Calculated properties

Q: What does BLYP give for the (11-20) surface of Li4CdP2 (R-3m) (4.4 Å film)?
A: The VBM depth below vacuum is 3.30 eV.

Task: estimate the PBE result for the point defect V_Se^× (4-fold site) in a sheet of Bi2OSe2 (20-atom cell) (remark: doubtful).
Answer: VBM depth below vacuum 4.95 eV